Calculations on spinel CdTm₂S₄ with rVV10 (remark: 4f levels left out) yield a calculated electronic band gap of 1.1 eV. In the lab, CdTm2S4 (Fd-3m) shows an optical gap of 2.4 eV (spinel, approximate, optical absorption).
With r²SCANh, we obtain for rock-salt thulium arsenide (remark: 4f levels left out) a calculated electronic band gap of 0.0 eV.
Calculations on gadolinia (Ia3̄, no. 206) with RPBE yield a calculated electronic band gap of 3.2 eV. Experimentally, it has a band gap of 5.3 eV (approximate).
Calculations on cubic nickel(II) oxide with MS2 yield a calculated electronic band gap of 2.4 eV. When NiO (Fm-3m) is measured, the band gap is 3.7 eV (rock salt).